DFT results

Formula, Space group, System, Theory, Remark, Result
CuNiFe₄O₈, C2/m, "(1 0 0) surface plane, a half layer of Fe₂O₂ termination above O", r²SCAN+U, -, moment within spheres of topmost atoms (Fe) 3.47 μB; moment within spheres of topmost atoms (Cu) 0.63 μB; moment within spheres of topmost atoms (Ni) 1.66 μB
SrRh2F11, I4/mcm, "(110) surface, ending in 4 F over Rh2F3 (out of Rh2F4) and 4 F, from the bulk band edges", r2SCAN, -, electron affinity 8.68 eV
AgIn₀.₁Al₀.₉Te₂, I4̄2d, statistically disordered mixed crystal, r²SCAN+rVV10, -, mean nearest neighbour distances (In–Te) 2.79 Å; mean nearest neighbour distances (Al–Te) 2.63 Å
BaGa₂Ge₂O₈, P2₁/c, Ba monovacancy, r²SCAN with HSE06 band edges, -, unpaired electrons (charge +1) 1; unpaired electrons (charge 0) 0.00; unpaired electrons (charge -1) 1; unpaired electrons (charge -2) 0.00
ordered BaSe₀.₂₅S₀.₇₅, Cmmm, native Ba interstitial, r²SCAN+rVV10 with HSE06 band edges, further charges may be stable, unpaired electrons (charge +2) 0.00; unpaired electrons (charge +1) 1; unpaired electrons (charge 0) 0.00
KNaGdNbO₅, P4/nmm, "(1 0 0) surface plane, 2 O termination above KNaGdNbO, from the bulk band edges", HSE06, -, electron affinity -0.03 eV
α-Al2O3, R-3c, Ge on Al's site next to interstitial H, HSE06, shallow levels aren't counted, highest stable charge 2 e; lowest stable charge -2 e
LuY₃O₆, C2, "Lu monovacancy, Wyckoff position 2a (0, 0.5, 0)", r²SCAN with HSE06 band edges, -, zero phonon line (electron capture at charge -2) 3.66 eV; relaxation energy (electron capture at charge -2) 1.11 eV; mean phonon energy (electron capture at charge -2) 47 meV; lower bound on the Huang Rhys factor (electron capture at charge -2) 23.6; classical barrier to nonradiative capture (electron capture at charge -2) 1.47 eV; emission peak if radiative (electron capture at charge -2) 2.55 eV
CaCr₂Al₂₀, Fd3̄m, "(1 1 0) surface plane, 3 Al (out of 5 Al) termination above CrAl", r2SCAN, -, work function 4.35 eV
ordered Mg₀.₄Cd₀.₆Se, I4̄m2, "N at the Se position, crystallographic site 4f, (x, y, z) = (0, 0.5, 0.65)", r²SCAN+rVV10 with HSE06 band edges, further charges may be stable, transition level above valence band (0/-1) 0.44 eV; transition level below conduction band (0/-1) 1.82 eV
Sr₂ZrO₄, Pbam, Nb at the Zr position, r²SCAN with HSE06 band edges, -, zero phonon line (hole capture at charge 0) 3.87 eV; relaxation energy (hole capture at charge 0) 1.29 eV; mean phonon energy (hole capture at charge 0) 60 meV; lower bound on the Huang Rhys factor (hole capture at charge 0) 21.4; classical barrier to nonradiative capture (hole capture at charge 0) 1.29 eV; emission peak if radiative (hole capture at charge 0) 2.58 eV
YRh₄B₄, P4₂/nmc, "(1 0 0) surface plane, a half layer of Rh termination above B", r2SCAN, -, work function 4.30 eV